First-principles data

Al3As2Sb [#44], uniaxial strain ∥ [100]: +2.4% by PBE -> computed direct band gap 1.167 eV
KAlF4 [#119] by PBEsol+SOC -> computed direct band gap 6.330 eV